First-principles data

SnS-type SnTe monolayer, at +1% biaxial strain, uniform polarization reversal at fixed lattice, s is the path length over all atoms; r2SCAN+rVV10 (remark: not checked against measurements); armchair-direction polar displacement of the metals at reaction coordinate s = 0.06 Å 0.24 angstrom; armchair-direction polar displacement of the metals at reaction coordinate s = 0.15 Å 0.18 angstrom; armchair-direction polar displacement of the metals at reaction coordinate s = 0.22 Å 0.13 angstrom; armchair-direction polar displacement of the metals at reaction coordinate s = 0.31 Å 0.05 angstrom; armchair-direction polar displacement of the metals at reaction coordinate s = 0.37 Å 0.00 angstrom